Simulation summary

GGA-PBEsol gives rhombohedral Ga3AlBP5 in R3m, no. 160 an electron effective mass m* of 0.23 m_e.
MS0 gives tetragonal ordered Cs0.5Rb0.5CaSb in P4mm, no. 99 an electron effective mass m* of 0.64 m_e.
r²SCAN-L gives tetragonal ordered Sn0.25Si0.75O2 in P-4, no. 81 an electron effective mass m* of 0.79 m_e.
r²SCAN predicts that cubic NaScRuH6 in F-43m, no. 216 has an electron effective mass m* of 0.84 m_e.
GGA-PBEsol gives monoclinic ordered Rb0.2Cs0.8F in C2/m, no. 12 an electron effective mass m* of 0.41 m_e.
HSE12 gives monoclinic Mg2Zn2HfSnO8 in C2/m, no. 12 an electron effective mass m* of 0.33 m_e.
GGA-PBEsol predicts that AgYTe2 in R3m (remark: doubtful) has an electron effective mass m* of 0.87 m_e.
GGA-PBEsol predicts that tetragonal MgBeSn2As4 in I-4, no. 82 has an electron effective mass m* of 0.06 m_e.
r²SCAN predicts that cubic KBaBi in F-43m, no. 216 has an electron effective mass m* of 0.21 m_e.
GGA-PBEsol gives orthorhombic Sc3TaO7 in C222_1, no. 20 an electron effective mass m* of 1.43 m_e.
r²SCAN gives CsGeSbI6 in P312 an electron effective mass m* of 0.65 m_e.
r²SCAN predicts that rhombohedral ordered Mg0.25Cd0.25Zn0.5O in R3m, no. 160 has an electron effective mass m* of 0.22 m_e.